DFT results

crystal; symmetry; case; method; remark; result
ThICl3; C2/m, #12; -; r²SCAN+rVV10; -; "nearest neighbours (Th–Cl) 2.54 Å; nearest neighbours (Th–I) 3.30 Å"
LaTmO3; Pnma, #62; O-site vacancy, Wyckoff position 4c at (0.45, 0.25, 0.62); DD-RSH-CAM; "further charges may be stable; 4f levels left out"; "transition level above valence band (+2/+1) 4.07 eV; transition level below conduction band (+2/+1) 3.68 eV; transition level above valence band (+1/0) 5.12 eV; transition level below conduction band (+1/0) 2.62 eV; transition level above valence band (0/-1) 6.57 eV; transition level below conduction band (0/-1) 1.18 eV"
(110) Sr6Co(CN2)2N3 surface; P21212, #18; terminated by 2 Sr over N, from the bulk band edges; HSE06; The ionisation energy lies outside the usual range, so it may be wrong; electron affinity 1.61 eV
W3Mo; Fm-3m; (100) surface, ending in WMo over 2 W and, on the other side, ending in 2 W over WMo; r2SCAN; -; "mean surface energy 4.19 J/m²; mean tensile surface stress averaged over directions 2.6 N/m"